compound; space group; case; method; calculated lowest direct band-gap energy E_dir [eV]
ordered AlAs0.5P0.5; R3m; +1.5% biaxial strain in the (11-20) plane, other dimensions held; PBE0; 3.565